Task: estimate the HSE06-D3(BJ)//r²SCAN+rVV10 result for the reaction Ga(NMe2)* + F* + HNMe2(g) → Ga(NMe2)2* + HF(g) at a top Ga atom (originally bonded to 3 F and 2 O) on fluorinated β-phase Ga2O3(010) with 11.6 F per square nanometre (cell area 1.37 nm²) (remark: not checked against measurements; a state may be metastable; the surface is metastable, as it has a lower form).
Answer: ligand-uptake reaction energy 0.42 eV

Q: What does ωB97M-V//r²SCAN+rVV10 give for the reaction Al(dmae)* + F* + Hdmae(g) → Al(dmae)2* + HF(g) (dmae = 2-dimethylaminoethoxide) at a top Al atom (originally bonded to 6 F) on (01-12) surface of α-AlF3 at its hexacoordinate site (cell area 1.92 nm²) (remark: not checked against measurements; crowded by its periodic images)?
A: The ligand-uptake reaction energy is -0.42 eV.

Q: What does HSE06-D3(BJ)//r²SCAN+rVV10 give for the reaction Zr(hfac)3* + F* + Hhfac(g) → Zr(hfac)4* + HF(g) at a top Zr atom (originally bonded to already come out onto the surface, 6.4 Å from its site, and has 6 F) on ZrO2(-111) (monoclinic, fluorinated surface, 18.0 F/nm²) (reconstructed surface, 1.33 nm² cell) (remark: not checked against measurements; crowded by its periodic images; the surface has many rebuilt forms, and lower ones may exist; the surface is metastable, as it has a lower form)?
A: The ligand-uptake reaction energy is 1.06 eV.

Task: estimate the ωB97M-V//r²SCAN+rVV10 result for the reaction Al* + Hhfac(g) → Al(hfac)* + H* (on O) at a top Al atom (originally bonded to 3 O) on bare α-Al2O3(0001) (1.37 nm² cell) (remark: not checked against measurements).
Answer: ligand-uptake reaction energy -3.04 eV

Q: What does r²SCAN+rVV10 give for the reaction Co(PF3)2* + PF3(g) → Co(PF3)3* at the added Co atom (originally bonded to 3 Co) on Co(0001) with an adatom (1.31 nm² cell) (remark: not checked against measurements; a state may be metastable)?
A: The ligand-uptake reaction energy is -1.95 eV.

Q: What does RPBE//r²SCAN+rVV10 give for the reaction AlBr2* + F* + HBr(g) → AlBr3* + HF(g) at a top Al atom (originally bonded to 4 F and 2 O) on amorphous form of AlOF (reconstructed surface, 1.39 nm² cell) (remark: not checked against measurements; a state may be metastable; one site of one small amorphous model)?
A: The ligand-uptake reaction energy is 1.28 eV.

Task: estimate the RPBE//r²SCAN+rVV10 result for the reaction Ni(CH3)* + F* + CH4(g) → Ni(CH3)2* + HF(g) at a top Ni atom (originally bonded to 5 F) on NiF2(110) surface (cell area 1.20 nm²) (remark: not checked against measurements; includes a rearrangement of the surface).
Answer: ligand-uptake reaction energy 1.52 eV

Q: What does r²SCAN+rVV10 give for the reaction Sn(OCH3)3* + CH3OH(g) → Sn(OCH3)4* + H* (on O) at a top Sn atom (originally bonded to 5 O) on SnO2 (rutile, P4₂/mnm, clean (110) surface) (cell area 1.29 nm²) (remark: not checked against measurements; a state may be metastable; sensitive to the slab's thickness)?
A: The ligand-uptake reaction energy is -0.97 eV.

Q: What does ωB97M-V//r²SCAN+rVV10 give for the reaction Hf* + F* + C2H6(g) → Hf(C2H5)* + HF(g) at a top Hf atom (originally bonded to 6 F) on HfF4(100) (1.52 nm² cell) (remark: not checked against measurements)?
A: The ligand-uptake reaction energy is 2.14 eV.

Q: What does HSE06-D3(BJ)//r²SCAN+rVV10 give for the reaction Hf(OCH3)2* + F* + CH3OH(g) → Hf(OCH3)3* + HF(g) at a top Hf atom (originally bonded to 5 F and 1 O) on non-crystalline HfO2 with 6.7 F atoms per square nanometre (cell area 1.19 nm²) (remark: not checked against measurements; one patch of a glass that a learned potential made; the surface is metastable, as it has a lower form)?
A: The ligand-uptake reaction energy is 0.25 eV.

Q: What does HSE06-D3(BJ)//r²SCAN+rVV10 give for the reaction Zn(hfac)* + Hhfac(g) → Zn(hfac)2* + H* (on O) at a top Zn atom (originally bonded to 3 O) on ZnO(10-10) (wurtzite, P6_3mc, bare surface) (cell area 1.34 nm²) (remark: not checked against measurements; a state may be metastable; crowded by its periodic images)?
A: The ligand-uptake reaction energy is -1.66 eV.

Q: What does r²SCAN+rVV10 give for the reaction Sr(CH3)* + F* + Al(CH3)3(g) → Sr(CH3)2* + AlF(CH3)2(g) at a top Sr atom (originally bonded to 7 F) on SrF2(111) (1.29 nm² cell) (remark: not checked against measurements)?
A: The ligand-uptake reaction energy is 1.05 eV.

Q: What does RPBE//r²SCAN+rVV10 give for the reaction LaI* + F* + SiI4(g) → LaI2* + SiFI3(g) at a top La atom (originally bonded to 9 F) on LaF3(0001) surface (cell area 1.33 nm²) (remark: not checked against measurements)?
A: The ligand-uptake reaction energy is -0.27 eV.

Task: estimate the HSE06-D3(BJ)//r²SCAN+rVV10 result for the reaction In* + Hhfac(g) → In(hfac)* + H* (on O) at a top In atom (originally bonded to 5 O) on In2O3 (bixbyite), (111) surface, no adsorbates (cell area 1.78 nm²) (remark: not checked against measurements; a state may be metastable).
Answer: ligand-uptake reaction energy -2.17 eV

Task: estimate the rev-vdW-DF2//r²SCAN+rVV10 result for the reaction Cu* + Hacac(g) → Cu(acac)* + H* (on O) at a top Cu atom (originally bonded to 3 O) on bare CuO(111) (1.39 nm² cell) (remark: not checked against measurements; its electronic state is in doubt; r2SCAN+rVV10 distorts this crystal's cell).
Answer: ligand-uptake reaction energy -1.38 eV

Q: What does rev-vdW-DF2//r²SCAN+rVV10 give for the reaction Ga* + F* + Hacac(g) → Ga(acac)* + HF(g) at a top Ga atom (originally bonded to 3 N and 3 F) on GaN(0001), with three F for every four top Ga atoms (cell area 1.40 nm²) (remark: not checked against measurements; the polar slab has an unscreened field)?
A: The ligand-uptake reaction energy is -1.40 eV.

Q: What does ωB97M-V//r²SCAN+rVV10 give for the reaction Zr* + Hhfac(g) → Zr(hfac)* + H* (on O) at a top Zr atom (originally bonded to 6 O) on bare monoclinic ZrO2(-111) (1.33 nm² cell) (remark: not checked against measurements)?
A: The ligand-uptake reaction energy is -3.20 eV.

Task: estimate the RPBE//r²SCAN+rVV10 result for the reaction Ti* + F* + Hhfac(g) → Ti(hfac)* + HF(g) at a top Ti atom (originally bonded to 4 O and 2 F) on anatase TiO2(101) fluorinated to 10.3 F per nm² (cell area 1.16 nm²) (remark: not checked against measurements).
Answer: ligand-uptake reaction energy 1.32 eV

Task: estimate the HSE06-D3(BJ)//r²SCAN+rVV10 result for the reaction Zr* + F* + Si(CH3)3(OCH3)(g) → Zr(OCH3)* + SiF(CH3)3(g) at the added Zr atom (originally bonded to 6 F) on β-ZrF4(100) with one ZrF4 adunit (cell area 1.54 nm²) (remark: not checked against measurements; a state may be metastable).
Answer: ligand-uptake reaction energy -0.49 eV

Q: What does RPBE//r²SCAN+rVV10 give for the reaction Zr(Me2amd)* + F* + H(Me2amd)(g) → Zr(Me2amd)2* + HF(g) (Me2amd = N,N'-dimethylacetamidinate) at a top Zr atom (originally bonded to 6 F) on β-ZrF4 (100) surface (cell area 1.54 nm²) (remark: not checked against measurements; a state may be metastable)?
A: The ligand-uptake reaction energy is 2.12 eV.

Q: What does HSE06-D3(BJ)//r²SCAN+rVV10 give for the reaction Si* + F* + Al(CH3)3(g) → Si(CH3)* + AlF(CH3)2(g) at a top Si atom (originally bonded to 3 O and 1 F) on α-cristobalite SiO2(101) with 4.9 × 10¹⁴ F atoms per cm² (cell area 1.63 nm²) (remark: not checked against measurements)?
A: The ligand-uptake reaction energy is -0.77 eV.

Task: estimate the HSE06-D3(BJ)//r²SCAN+rVV10 result for the reaction Sn(acac)* + F* + Hacac(g) → Sn(acac)2* + HF(g) at a top Sn atom (originally bonded to 6 F) on SnF4(001) surface (cell area 1.65 nm²) (remark: not checked against measurements).
Answer: ligand-uptake reaction energy 0.17 eV

Q: What does RPBE//r²SCAN+rVV10 give for the reaction Ga(acac)2* + F* + Sn(acac)2(g) → Ga(acac)3* + SnF(acac)(g) at a top Ga atom (originally bonded to 5 F) on GaF3(01-12) slab at its fivefold-coordinated site (cell area 2.01 nm²) (remark: not checked against measurements; a state may be metastable)?
A: The ligand-uptake reaction energy is 1.01 eV.

Q: What does HSE06-D3(BJ)//r²SCAN+rVV10 give for the reaction In(NMe2)2* + F* + HNMe2(g) → In(NMe2)3* + HF(g) at a top In atom (originally bonded to 6 F) on InF3(01-12) surface (cell area 1.17 nm²) (remark: not checked against measurements; a state may be metastable)?
A: The ligand-uptake reaction energy is 0.91 eV.

Task: estimate the RPBE//r²SCAN+rVV10 result for the reaction Co* + PEt3(g) → Co(PEt3)* at a top Co atom (originally bonded to 5 Cl) on CoCl2(10-14) surface (cell area 1.49 nm²) (remark: not checked against measurements; another spin state is close in energy).
Answer: ligand-uptake reaction energy -0.48 eV

Task: estimate the HSE06-D3(BJ)//r²SCAN+rVV10 result for the reaction Sc* + F* + SiI4(g) → ScI* + SiFI3(g) at a top Sc atom (originally bonded to 5 F) on ScF3(100) slab at its fivefold-coordinated site (cell area 1.62 nm²) (remark: not checked against measurements).
Answer: ligand-uptake reaction energy -0.48 eV

Q: What does ωB97M-V//r²SCAN+rVV10 give for the reaction Mg* + F* + SiI4(g) → MgI* + SiFI3(g) at a top Mg atom (originally bonded to 5 F) on MgF2(110) (1.58 nm² cell) (remark: not checked against measurements)?
A: The ligand-uptake reaction energy is -0.09 eV.

Q: What does rev-vdW-DF2//r²SCAN+rVV10 give for the reaction Zn(acac)* + F* + Hacac(g) → Zn(acac)2* + HF(g) at the added Zn atom (originally bonded to 5 F) on ZnF2(110) carrying one additional ZnF2 formula unit (cell area 1.65 nm²) (remark: not checked against measurements)?
A: The ligand-uptake reaction energy is -0.27 eV.

Task: estimate the r²SCAN+rVV10 result for the reaction Ba(acac)* + F* + Hacac(g) → Ba(acac)2* + HF(g) at a top Ba atom (originally bonded to 7 F) on BaF2(111) surface (cell area 1.48 nm²) (remark: not checked against measurements).
Answer: ligand-uptake reaction energy 0.14 eV

Task: estimate the rev-vdW-DF2//r²SCAN+rVV10 result for the reaction Y(CH3)2* + F* + CH4(g) → Y(CH3)3* + HF(g) at a top Y atom (originally bonded to 3 O and 3 F) on fluorinated bixbyite Y2O3(111), with 3.1 F per nm² (1.94 nm² cell) (remark: not checked against measurements; a state may be metastable).
Answer: ligand-uptake reaction energy 3.05 eV

Q: What does r²SCAN+rVV10 give for the reaction RhCl2(CO)* + CO(g) → RhCl2(CO)2* at the added Rh atom (originally bonded to 3 Rh) on adatom on Rh(111) (cell area 1.55 nm²) (remark: not checked against measurements; a state may be metastable; its electronic state is in doubt; r2SCAN+rVV10's magnetism here may be an artefact)?
A: The ligand-uptake reaction energy is -2.49 eV.

Q: What does r²SCAN+rVV10 give for the reaction CuCl* + CNCH3(g) → CuCl(CNCH3)* at the added Cu atom (originally bonded to 3 Cu) on adatom on Cu(111) (cell area 1.37 nm²) (remark: not checked against measurements)?
A: The ligand-uptake reaction energy is -1.70 eV.